Computed values

clean, 2×1-reconstructed (001) face of silicon, band of the rock of SiH3 bonded to Ge (2 modes per cell) at the reacting site after the step SiH4(g) → SiH3* + H* (at neighbouring atoms of two dimers in one row (bare Ge and bare Ge)), 2.4 nm² cell by r2SCAN+rVV10 (remark: the product may have lower forms) → harmonic wavenumber (intensity-weighted mean) 511 cm-1, harmonic wavenumber with D in place of H 381 cm-1